Calculated properties

| crystal | space group | case | functional | remark | result |
|---|---|---|---|---|---|
| Cd₄Zn₂Se₃S₃ | #6 | 1/1 superlattice | GGA-PBEsol | - | average volume per atom 24.5 Å³ per atom |
| Fe₂CoNiB₄ | #6 | 2/2 superlattice | GGA-PBE | doubtful: the average over energy may be far from the value at the Fermi level itself, and can even change the other way | spin polarization ratio near the Fermi energy -37.82 % |
| GeSe₂ | - | ultrathin sheet, bilayer, parallel stacking, Se above subsurface Se | r²SCAN+D3(BJ) | - | interlayer binding energy of the bilayer 0.305 J/m^2 |
| ordered Hf₀.₅Zr₀.₅N | #187 | - | GGA-PBEsol | - | density of states within about 0.4 eV of the Fermi energy 0.247 states/eV per atom |